Calculated properties

According to r2SCAN molecular dynamics, the recoil ejection of MoF from the surface of initially bare Mo(100), then modified (added F: 7.6 per nm²) (kick along the outward normal to the group MoF as a whole with ligands that it shared with its neighbours, which has 8 Mo-Mo and 1 F-Mo bonds to the surface and whose Mo lies 1.60 Å below the highest atom, 0.79 nm² cell at 0 K, one trajectory after a recoil of 7.767 eV) has a restoring force on MoF at 15.51 fs of 4.41 eV/Å, a restoring force on MoF at 32.62 fs of 2.76 eV/Å, a restoring force on MoF at 51.42 fs of 2.17 eV/Å, a restoring force on MoF at 73.06 fs of 1.70 eV/Å, a restoring force on MoF at 102.48 fs of 1.29 eV/Å and a restoring force on MoF at 134.8 fs of 0.93 eV/Å.